Relaxed structures from a DFT study of the reaction GeH4(g) → GeH3* + H* (dissociative adsorption; GeH3 goes to the B atom and H to the Ge atom) at the two atoms of one dimer (bare Ge and bare B) on clean Ge(001)-2×1

They can include metastable forms and reference structures, such as a clean host or a free molecule. Learned potentials proposed many of the starting structures, and made any amorphous part.

A slab (BGe112H36, net moment 1 μB), relaxed in r2SCAN+rVV10 with the first 64 atoms held:
149
Lattice="16.001 0 0 0 16.001 0 0 0 25" pbc="T T F"
H 2 0.829 6
H 6 0.829 6
H 10.001 0.829 6
H 14.001 0.829 6
H 2 3.171 6
H 6 3.171 6
H 10.001 3.171 6
H 14.001 3.171 6
H 2 4.829 6
H 6 4.829 6
H 10.001 4.829 6
H 14.001 4.829 6
H 2 7.171 6
H 6 7.171 6
H 10.001 7.171 6
H 14.001 7.171 6
H 2 8.83 6
H 6 8.83 6
H 10.001 8.83 6
H 14.001 8.83 6
H 2 11.172 6
H 6 11.172 6
H 10.001 11.172 6
H 14.001 11.172 6
H 2 12.83 6
H 6 12.83 6
H 10.001 12.83 6
H 14.001 12.83 6
H 2 15.172 6
H 6 15.172 6
H 10.001 15.172 6
H 14.001 15.172 6
Ge 2 2 7
Ge 6 2 7
Ge 10.001 2 7
Ge 14.001 2 7
Ge 2 6 7
Ge 6 6 7
Ge 10.001 6 7
Ge 14.001 6 7
Ge 2 10.001 7
Ge 6 10.001 7
Ge 10.001 10.001 7
Ge 14.001 10.001 7
Ge 2 14.001 7
Ge 6 14.001 7
Ge 10.001 14.001 7
Ge 14.001 14.001 7
Ge 0 2 8.414
Ge 4 2 8.414
Ge 8.001 2 8.414
Ge 12.001 2 8.414
Ge 0 6 8.414
Ge 4 6 8.414
Ge 8.001 6 8.414
Ge 12.001 6 8.414
Ge 0 10.001 8.414
Ge 4 10.001 8.414
Ge 8.001 10.001 8.414
Ge 12.001 10.001 8.414
Ge 0 14.001 8.414
Ge 4 14.001 8.414
Ge 8.001 14.001 8.414
Ge 12.001 14.001 8.414
Ge 7.983 0.001 9.824
Ge 12.059 -0.001 9.822
Ge 15.983 -0.001 9.823
Ge 4.017 4.003 9.829
Ge 7.941 4.001 9.823
Ge 12.028 3.997 9.816
Ge 15.935 4.004 9.828
Ge 4.062 8.002 9.821
Ge 7.987 7.997 9.828
Ge 12.063 7.997 9.822
Ge 15.994 8.003 9.821
Ge 4.019 11.997 9.833
Ge 7.938 12.002 9.826
Ge 12.021 12.007 9.819
Ge 15.932 11.997 9.829
Ge 4.055 15.999 9.819
Ge 1.968 4.003 11.146
Ge 9.985 3.993 11.124
Ge 2.035 8.003 11.146
Ge 1.965 11.996 11.146
Ge 9.979 12.013 11.129
Ge 2.026 15.999 11.144
Ge 10.027 15.989 11.145
Ge 10.035 8.013 11.15
Ge 5.98 4.016 11.338
Ge 13.966 4.018 11.342
Ge 6.023 8.017 11.327
Ge 14.037 8.014 11.314
Ge 5.978 11.982 11.347
Ge 13.963 11.987 11.34
Ge 6.02 15.988 11.322
Ge 14.025 15.991 11.328
Ge 1.995 1.999 12.531
Ge 10.017 2.004 12.513
Ge 1.992 6.002 12.536
Ge 9.995 5.96 12.515
Ge 1.994 10 12.545
Ge 9.976 10.036 12.505
Ge 1.993 13.999 12.531
Ge 10 14.001 12.539
Ge 5.958 1.995 12.768
Ge 14.01 1.997 12.775
Ge 5.987 6.026 12.798
Ge 13.976 6.038 12.795
Ge 6.033 9.988 12.83
Ge 13.952 9.984 12.808
Ge 5.991 13.994 12.794
Ge 13.99 13.99 12.794
Ge 3.894 1.872 14.137
Ge 11.926 1.876 14.107
Ge 8.061 2.004 14.067
Ge 0.083 2.127 14.123
Ge 0.071 5.885 14.12
Ge 3.901 6.141 14.141
Ge 8.102 6.107 14.082
Ge 11.884 6.314 14.125
Ge 11.849 9.757 14.132
Ge 3.919 9.865 14.136
Ge 8.157 10.044 14.126
Ge 0.061 10.126 14.124
Ge 8.075 13.822 14.133
Ge 0.079 13.866 14.126
Ge 3.901 14.124 14.128
Ge 11.9 14.067 14.136
Ge 2.997 4.009 14.917
Ge 11.193 4.093 14.876
Ge 0.976 8.008 14.919
Ge 10.982 11.911 14.93
Ge 3.006 11.99 14.915
Ge 9.014 15.924 14.923
Ge 0.975 15.996 14.914
Ge 8.757 4.043 15.246
B 11.207 8.023 15.163
Ge 9.059 8.046 15.28
Ge 0.597 4.007 15.732
Ge 8.598 11.942 15.724
Ge 0.614 11.994 15.737
Ge 3.366 15.994 15.746
Ge 11.407 15.988 15.736
Ge 3.364 8.008 15.757
H 11.659 8.012 16.277
Ge 8.19 7.948 17.535
H 6.674 8.148 17.521
H 8.487 6.58 18.151
H 8.817 9.023 18.419
